Simulation summary

We ran r2SCAN meta-GGA on TaZn2 [P63/mmc] and found that its resistivity times mean free path along worst axis is 31.5 ×10⁻¹⁶ Ω m².
When Rh2GaAs [P21/c] is calculated with r2SCAN meta-GGA, the resistivity times mean free path along worst axis is 35.1 ×10⁻¹⁶ Ω m².
We ran r2SCAN meta-GGA on La3Pd4Cu2 [#12] and found that its resistivity times mean free path along worst axis is 35.8 ×10⁻¹⁶ Ω m².
When Mn2FeNiN [P4/mmm] is calculated with r2SCAN meta-GGA, the resistivity times mean free path along worst axis is 17.5 ×10⁻¹⁶ Ω m² and the spin polarisation of current is 10 %.
When Sc3Ni7B2 [#166] is calculated with r2SCAN meta-GGA, the resistivity times mean free path along worst axis is 15.6 ×10⁻¹⁶ Ω m².
When V4Mn3Rh [#123] is calculated with r2SCAN meta-GGA, the resistivity times mean free path along worst axis is 11.7 ×10⁻¹⁶ Ω m² and the spin polarisation of current is -65 %.
When La2Au5Ge3 [#72] is calculated with r2SCAN meta-GGA, the resistivity times mean free path along worst axis is 23.4 ×10⁻¹⁶ Ω m².
We ran r2SCAN meta-GGA on Zr6AlSb2 [#189] and found that its resistivity times mean free path along worst axis is 84.3 ×10⁻¹⁶ Ω m².
When Rh2SnSb [#11] is calculated with r2SCAN meta-GGA, the resistivity times mean free path along worst axis is 57.9 ×10⁻¹⁶ Ω m².
We ran r2SCAN meta-GGA on Tm6Ni2Sn [#71] and found that its resistivity times mean free path along worst axis is 41.0 ×10⁻¹⁶ Ω m².
We ran r2SCAN meta-GGA on Y3Mg3RhPt2 [#189] and found that its resistivity times mean free path along worst axis is 31.4 ×10⁻¹⁶ Ω m².
When Ti2Sb [#129] is calculated with r2SCAN meta-GGA, the resistivity times mean free path along worst axis is 176 ×10⁻¹⁶ Ω m².